Q: What does DFT-r2SCAN give for In5N4As (1 0 0) [Imm2, no. 44] (t_film = 7.3 Å) (remark: doubtful: it includes the strain energy of another functional's geometry)?
A: The surface energy σ is 1.0 J/m².